Computed values

Au4RbFr3 (space group Pmmm, No. 47); r²SCAN; bulk modulus 14 GPa
AgCN (space group R3m, No. 160); vdW-DF-C09; bulk modulus 48 GPa
NbRh (space group Pmma); GGA-PBEsol; bulk modulus 242 GPa
Ba4SbTe2Br (space group I4/mmm, No. 139); HSE; bulk modulus 27 GPa
Mn3Cu2Ag3 (space group Immm); PET-OMat-S (machine-learned potential); bulk modulus 100 GPa
PtCoMnMg (space group F-43m, No. 216); MACE-MPA-0 (machine-learned potential); bulk modulus 146 GPa
AlMnNb (space group P63/mmc, No. 194); r²SCAN (remark: doubtful); bulk modulus 125 GPa
CoFe6Si7 (space group P4/mmm, No. 123); GGA-PBEsol; bulk modulus 251 GPa
CrCu3 (space group I4/mmm); LDA; bulk modulus 172 GPa
VZn5Ag2 (space group I4/mmm); GGA-PBEsol; bulk modulus 118 GPa
GaTiCl6 (space group R-3, No. 148); GGA-PBEsol; bulk modulus 30 GPa
Ni2Cu2RhTa (space group Imm2, No. 44); PET-OMat-S (machine-learned potential); bulk modulus 214 GPa